First-principles data

Compound & Space group & Method & Largest lasting moment of a d shell in the paramagnet [μB] & Largest instantaneous moment of a d shell [μB] & Mass enhancement of the quasiparticles \\
\hline
TiZr$_{2}$N$_{3}$ & Immm & PBEsol+DMFT & 0.126 & 1.437 & 1.135 \\
Al$_{2}$NiAgTi$_{2}$ & P$\bar{6}$m2 & PBEsol+DMFT & 0.304 & 1.676 & 1.294 \\